First-principles data

1. InSnF₇ (P2₁, monoclinic): r²SCAN+rVV10 formation energy -2.77 eV per atom
2. CrGe₂ (I4/mcm, tetragonal): DFT-PBEsol bulk modulus 157 GPa
3. Ca₄Ru₆O₁₉(310) (I23, cubic): DFT-r2SCAN (remark: may be polar) surface energy 1.06 J/m²
4. CaPb₂MgTe₂O₁₂ (P3̄, trigonal): r²SCAN+rVV10 net magnetic moment 0.00 μB per atom